MgPtGa (space group I4mm, tetragonal) by HSEsol -> computed VBM–CBM gap 0.0 eV
Zn5STe4 (space group I-4) by r2SCAN meta-GGA -> median energy of optical excitations 5.001 eV
KBrCl₆ (space group C2/m, monoclinic) by r2SCAN meta-GGA (remark: doubtful) -> CBM effective mass 0.76 m₀
BaRhSi (space group P2₁3, cubic) by r2SCAN meta-GGA -> ρ_calc 6.085 g/cm^3, average nearest-neighbour interatomic distance 2.574 angstrom, a 6.641 angstrom, mean bond length between the Rh site and its 3 nearest neighbours 2.375 angstrom